| Compound | Symmetry | Functional | Result |
|---|---|---|---|
| TaSb | Pnma | r2SCAN | formation enthalpy -0.11 eV per atom |
| Mn4Ga3Ge | R3, rhombohedral | r2SCAN | largest atom-resolved magnetic moment 3.44 Bohr magnetons; saturation magnetic polarisation J_s 0.00 T; magnitude of the spin polarisation P at the Fermi energy 0.00 %; energy by which FM order is favored over the best competing order -32 meV per magnetic atom |
| Ba2TcO3 | Immm | r2SCAN | bulk modulus B_0 94 GPa |
| LiAuTe | F-43m, cubic | r²SCAN+rVV10 | cell volume per atom 22.0 Å3/atom |